Computed values

SbAsO$_4$, N substitutional on O (NO) (site 3 of 3) in a sheet, 1-in-16 replacement / PBEsol+D3 / E$_{vac}$ − E$_{CBM}$ 5.46 eV